| Crystal | Case | Theory | Remark | in-plane 2D polarization [pC/m] | Mean effective charge of a metal cation over its polar off-centre shift [e] |
|---|---|---|---|---|---|
| ML NbOI2 (NbOI2 structure) | at +2% strain along the metal-oxygen chain axis with the other axis held, relaxed from a polar start | HSE06 on r2SCAN+rVV10 geometries | not checked against measurements | 169 | 8.6 |